Calculated properties

When AlIn6P7 [R3m, No. 160] is calculated with PBEsol, the formation energy is -0.25 eV/atom. When Si substituting for As (9-fold site) in ScRh6As4 [P-6m2] (1 in 12) is calculated with HSE06, the density of states within about 0.4 eV of the Fermi level is 0.382 states/eV per atom. When ScKSe2 [P-3m1, No. 164] is calculated with PET-OMat-S (machine-learned potential), the formation energy is -1.59 eV/atom. When Bi10Te3 [R-3m, No. 166] is calculated with LDA, the density of states within about 0.4 eV of the Fermi level is 0.168 states/eV per atom. When the (110) wolframite WNiO4 surface (7.1 Å film) is calculated with HSE06 (remark: not the ground state; doubtful: it includes the strain energy of another functional's geometry), the surface energy is 0.74 J/m2. When a neutral Zn-on-Te antisite (site 5 of 5) in Mg2Zn4SeTe5 [P3m1] (36-atom cell, from the pure elements) is calculated with r²SCAN, the formation energy is 4.06 eV. We ran LDA on a 2D sheet of ScSbS3 [P21/m, No. 11] (2 layers) and found that its calculated band gap is 0.71 eV. We ran SevenNet-l3i5 (machine-learned potential) on NbTaTi3 [C2/m, No. 12] and found that its lowest optical phonon at the zone centre (negative if imaginary) is 59.99 cm⁻¹. When the V_{S}⁰ defect in MgB2S4 [I4/m, No. 87] (56-atom cell) is calculated with r²SCAN, the calculated widest gap near the Fermi level is 2.262 eV and the calculated gap between filled and empty levels is 2.262 eV. We ran r²SCAN on In2Al2N3As [Pm] and found that its lattice constant a is 6.065 Å, its lattice constant b is 3.437 Å and its lattice constant c is 11.72 Å. When Cd substituting for Mg in MgCu3Ga2 [P63/mmc] (1 in 6) is calculated with r²SCAN, the lattice constant a is 4.154 Å, the lattice constant c is 11.42 Å, the mean distance from the doped site to its 14 nearest neighbours is 2.885 Å and the change in volume per atom is 0.543 %. When the Pb_{Tl} defect (site 1 of 2) in Tl2ScRbI6 [R3, No. 146] (1 in 6) is calculated with PBEsol, the largest spin moment on one atom is 0.443 μB. We ran r²SCAN on Zn3MnTe4 [P-42m, No. 111] and found that its largest spin moment on one atom is 4.295 μB. When Ca3Pd2Ag [P4/mmm] is calculated with PET-OMat-S (machine-learned potential), the bulk modulus is 46 GPa. When a slab model of the (010) surface of BiIn (about 8 Å thick (on the ordered crystal's own axes)) is calculated with PBEsol (remark: doubtful), the work function is 4.30 eV. When Al8PAs5Sb2 [Cm, No. 8] is calculated with HSE06, the calculated widest gap near the Fermi level is 1.513 eV and the calculated gap between filled and empty levels is 1.513 eV. When the Pb_{Na} defect in LiNaS [P4/nmm, No. 129] (6.25% Pb) is calculated with r²SCAN, the calculated widest gap near the Fermi level is 2.047 eV and the calculated gap between filled and empty levels is 0.888 eV. When ZnSrSb2 [I4/mmm, No. 139] is calculated with PBEsol, the elastic constant C44 is 18.55 GPa, the Poisson's ratio (Hill average) is 0.264, the longitudinal speed of sound in a polycrystal is 3.485 km/s, the transverse speed of sound in a polycrystal is 1.975 km/s and the elastic Debye temperature is 218.9 K. When a 2D sheet of PtTeSe4 [P-1, No. 2] (2 layers) is calculated with HSEsol, the electron affinity is 4.70 eV. When AlB2-type YB2 [P6/mmm] is calculated with vdW-DF-cx, the density of states within about 0.4 eV of the Fermi level is 0.353 states/eV per atom. We ran vdW-DF2 on the (010) surface of Ba2Al [C2/m] (9.1 Å film) and found that its work function is 2.61 eV. When RbMnSe2 [I-4m2] is calculated with r²SCAN, the density of states within about 0.4 eV of the Fermi level is 0.462 states/eV per atom, the spin polarisation near the Fermi level is 97.57 % and the largest spin moment on one atom is 4.070 μB. We ran r²SCAN on AgCo4Ta [F-43m, No. 216] and found that its density of states within about 0.4 eV of the Fermi level is 0.951 states/eV per atom, its spin polarisation near the Fermi level is -52.04 % and its largest spin moment on one atom is 1.728 μB. When the Al_{i}⁰ defect in Al3GaIn2Sb6 [P-4m2, No. 115] (24-atom cell) is calculated with WC (remark: doubtful), the net spin moment of the cell is 0.234 μB and the largest spin moment on one atom is 0.062 μB. When a neutral Cl vacancy in SbTeCl [P3m1] (27-atom cell) is calculated with DD-PBE0, the net spin moment of the cell is 1 μB and the largest spin moment on one atom is 0.119 μB. We ran r2SCAN+D3(BJ)-ATM on the (11-20) AgYS2 surface [P3m1, No. 156] (4.0 Å film) and found that its ionization potential is 5.74 eV. When a neutral Se-on-Sb antisite in beta-KP2SbSe6 [P21] (40-atom cell) is calculated with PBEsol+D3(BJ), the net spin moment of the cell is 1 μB and the largest spin moment on one atom is 0.173 μB. We ran PBEsol on a neutral Cu-on-Lu antisite in LuCu2O4 [I41/a] (28-atom cell, from the pure elements) (remark: doubtful) and found that its formation energy is 8.77 eV. When the (10-11) surface of Ti2N [P-31m] (6.5 Å film) is calculated with r²SCAN, the mean distance to the nearest neighbour is 2.012 Å, the distance between the film's outermost nuclei is 5.563 Å and the shortest distance between two atoms is 1.939 Å. We ran SCAN+rVV10 on the V_{Se}⁰ defect in NpOSe [P4/nmm, No. 129] (24-atom cell, from the pure elements) (remark: doubtful: it includes the strain energy of another functional's geometry) and found that its formation energy is 1.92 eV. When the (100) Co2YSi2 surface [I4/mmm, No. 139] (7.7 Å film) is calculated with r²SCAN, the work function is 4.27 eV. When the Pb_{Mg} defect in Sn2Mg2Ca2Ba [R-3m, No. 166] (1 in 8) is calculated with optB88-vdW, the density of states within about 0.4 eV of the Fermi level is 0.301 states/eV per atom.